Calculated properties

Q: What does r²SCAN+rVV10 give for bilayer BiBr3?
A: The work of adhesion (W_ad) is 0.165 J/m^2, the shear stiffness is 8.83 GPa/nm and the gap between the layers' outermost nuclei is 3.08 Å.

Q: What does r²SCAN+rVV10 give for monoclinic MoO2 (10-1) covered by monoclinic Pt3Si (11-1), fit 3?
A: The ideal work of separation (W_sep) is 2.03 J/m^2, the shortest distance across the interface is 1.65 Å and the contact potential is 0.560 eV.

Task: estimate the r²SCAN+rVV10 result for TiSi2 (001) (Cmcm) covered by monoclinic Sr2Ru3O10 (100).
Answer: ideal work of separation (W_sep) 2.63 J/m^2, shortest distance across the interface 1.63 Å and contact potential -0.399 eV

Task: estimate the r²SCAN+rVV10 with HSE06 band edges result for a film of Pd (001) on Sr-ended SrHfO3 (010).
Answer: φ_Bn 3.03 eV

Task: estimate the r²SCAN+rVV10 result for emplectite BiCuS2 (001) covered by tetragonal AlInP2 (001) [zincblende (100)].
Answer: ideal work of separation (W_sep) 0.735 J/m^2, shortest distance across the interface 2.23 Å and interfacial dipole energy -3.71e-08 eV

Q: What does r2SCAN meta-GGA give for Rh2Si on InAlP2(110)?
A: The interface energy E_int is 0.488 J/m^2.

Task: estimate the r²SCAN+rVV10 result for trigonal SrZn2P2 (0001) covered by cubic GaAs (111)A, fit 2.
Answer: ideal work of separation (W_sep) 0.978 J/m^2, shortest distance across the interface 2.57 Å and interfacial dipole energy -0.198 eV

Q: What does r²SCAN+rVV10 give for cubic PbSe (110) covered by pyrochlore Lu2Sn2O7 (110)?
A: The ideal work of separation (W_sep) is 0.659 J/m^2, the shortest distance across the interface is 2.21 Å and the interfacial dipole energy is -0.0628 eV.

Task: estimate the r²SCAN+rVV10 with HSE06 band edges result for P42/mnm MoO2(100) on Fm-3m GeTe(111) (remark: this method failed a lab check: a barrier's change between two metals on one substrate).
Answer: φ_Bn 0.532 eV and φ_Bp -0.251 eV

Q: What does r²SCAN+rVV10 give for hexagonal Ru (10-11) covered by orthorhombic NiGe (001)?
A: The ideal work of separation (W_sep) is 3.89 J/m^2, the shortest distance across the interface is 2.35 Å and the contact potential is -0.360 eV.

Q: What does r²SCAN+rVV10 with HSE06 band edges give for I4/m Ti4O5(001) on Pm-3m BaSnO3(100) (remark: this method failed a lab check: a barrier's change between two metals on one substrate)?
A: The φ_Bn is -1.09 eV and the φ_Bp is 3.67 eV.

Task: estimate the r²SCAN+rVV10 result for the NbSe2/1L Bi2Te3 junction.
Answer: unrelaxed work of separation W_sep 0.279 J/m^2, out-of-plane spacing between the 2D layer and the electrode 3.38 Å, WF of the contact 5.80 eV and vacuum level with the sheet relative to that without it -0.415 eV

Q: What does HSE06+SOC give for Al0.75Ga0.25N/Al0.8125Ga0.1875N on GaN(0001) (remark: this method failed a lab check: barrier for holes)?
A: The valence band offset ΔE_v (positive if lower in the second layer) is 0.0246 eV.

Q: What does r²SCAN with hybrid band edges give for the Hf0.5Si0.5O1.45N0.36/GaN insulator-semiconductor interface (remark: a learned potential made the glass; this method failed a lab check: barrier for electrons)?
A: The conduction band offset (CBO, the insulator relative to the semiconductor) is 2.66 eV.

Task: estimate the HSE06 with r²SCAN's spin-orbit shift result for a vertical WSeTe/CdI2 heterostructure of monolayers.
Answer: computed energy gap of the bottom layer 3.12 eV and computed energy gap of the top layer 1.49 eV

Q: What does r²SCAN+rVV10 with HSE06 band edges give for monoclinic HfS3 (001)/tetragonal Ca4Sb2O (001)?
A: The valence band offset ΔE_v (positive if lower in the substrate) is -1.52 eV and the conduction band offset ΔE_c (positive if lower in the substrate) is -0.950 eV.

Q: What does r²SCAN+rVV10 with HSE06 band edges give for cubic antiperovskite Na3OCl (110)/tetragonal CuInSe2 (101)?
A: The valence band offset ΔE_v (positive if lower in the substrate) is -0.830 eV and the conduction band offset ΔE_c (positive if lower in the substrate) is 2.09 eV.

Q: What does r²SCAN+rVV10 give for hexagonal WC (10-11) covered by H-phase Ti2AlN (0001), fit 3?
A: The ideal work of separation (W_sep) is 5.13 J/m^2, the shortest distance across the interface is 2.32 Å and the contact potential is 0.693 eV.

Task: estimate the r²SCAN+rVV10 with HSE06 band edges result for Cmc21 Ca3Ti2O7(110) on Pmc21 InGaN2(010) [wurtzite (10-10)].
Answer: valence band offset ΔE_v (positive if lower in the substrate) -1.78 eV and conduction band offset ΔE_c (positive if lower in the substrate) 0.655 eV

Q: What does r²SCAN+rVV10 give for Sc3Te4 (space group R3m)?
A: The ρ is 5.33 g/cm³, the decomposition energy ΔE_d (compound minus competing phases) is 84 meV/atom, the atomisation energy per atom is 4.61 eV atom⁻¹ and the electronic DOS g(E_F) is 0.34 per eV per atom.

Q: What does r2SCAN meta-GGA give for the Zr3Hf/Al2O3 interface (remark: a learned potential made the glass; this method failed a lab check: effective work function on HfO₂)?
A: The EWF is 3.73 eV.

Task: estimate the r²SCAN+rVV10 result for t-HfO2 (001) covered by cubic SrO (100), fit 2.
Answer: ideal work of separation (W_sep) 0.906 J/m^2, shortest distance across the interface 1.97 Å and interfacial dipole energy -1.82 eV

Task: estimate the r²SCAN+rVV10 result for tetragonal MoSi2 (001) covered by cubic ZrN (100).
Answer: ideal work of separation (W_sep) 2.97 J/m^2, shortest distance across the interface 1.85 Å and contact potential -2.43 eV

Q: What does r²SCAN+rVV10 give for Pm-3m NiAl(110) on R3c BiFeO3(11-20)?
A: The shortest distance across the interface is 1.79 Å and the interfacial dipole energy is 0.360 eV.

Q: What does r²SCAN+rVV10 with HSE06 band edges give for Fm-3m Ag(100) on R-3m Ca2PI(10-14), fit 2 (remark: this method failed a lab check: a barrier's change between two metals on one substrate)?
A: The φ_Bn is 1.01 eV and the φ_Bp is 1.31 eV.

Task: estimate the r²SCAN+rVV10 result for body-centered cubic W (100) covered by hexagonal CrSb (10-11).
Answer: ideal work of separation (W_sep) 3.76 J/m^2, shortest distance across the interface 2.47 Å and contact potential -0.998 eV

Task: estimate the r²SCAN+rVV10 with HSE06 band edges result for columbite-type CaNb2O6 (100)/cubic ZnSe (110).
Answer: valence band offset ΔE_v (positive if lower in the substrate) -1.89 eV and conduction band offset ΔE_c (positive if lower in the substrate) 1.05 eV

Task: estimate the r²SCAN+rVV10 result for D03 LaMg3 (110) covered by cubic NiMnSb (110).
Answer: ideal work of separation (W_sep) 2.28 J/m^2, shortest distance across the interface 2.55 Å and contact potential 0.887 eV

Q: What does r²SCAN+rVV10 give for tetragonal CuGaS2 (101) covered by rhombohedral Ba3Nb2O8 (01-12)?
A: The ideal work of separation (W_sep) is 0.904 J/m^2, the shortest distance across the interface is 1.84 Å and the interfacial dipole energy is -1.69 eV.

Task: estimate the r²SCAN+rVV10 with HSE06 band edges result for the PdTe2/1L ZrSe3 junction (remark: this method failed a lab check: a barrier's change between two contacts, against spectra).
Answer: φ_Bn 0.403 eV and φ_Bp 0.821 eV

Task: estimate the r²SCAN+rVV10 result for Im-3m Na(111) on I4/mmm MoSi2(110), fit 4.
Answer: ideal work of separation (W_sep) 1.05 J/m^2, shortest distance across the interface 2.81 Å and contact potential -1.47 eV

Task: estimate the r²SCAN+rVV10 result for cubic SiGe (110) covered by tetragonal Zr3GeO8 (101).
Answer: ideal work of separation (W_sep) 1.67 J/m^2, shortest distance across the interface 1.65 Å and interfacial dipole energy -0.669 eV